Calculated properties

fluorinated (-111)-oriented slab of monoclinic HfO2 with 18.3 × 10¹⁴ fluorine atoms per cm², reaction Hf* + 4 F* + 2 NH3(g) → Hf vacancy + HfF4(NH3)2(g) at a top Hf atom (originally bonded to 6 F; already out on the surface, 6.3 Å from its lattice site), reconstructed surface, 1.31 nm² cell; ωB97M-V//r²SCAN+rVV10 (remark: not checked against measurements; the surface has many rebuilt forms, and lower ones may exist; the surface is metastable, as it has a lower form); overall reaction energy per removed atom 0.56 eV
(100)-oriented molybdenum with 10.1 × 10¹⁴ nitrogen atoms/cm² added to its bare surface, recoil ejection of N from the surface, outermost N atom with 5 N-Mo bonds to the surface, 7.976 eV recoil along the outward surface normal, 0.79 nm² cell, 0 K, single trajectory; r²SCAN molecular dynamics; magnetisation integrated within the N's atomic spheres at t = 93.42 fs 1.85 μ_B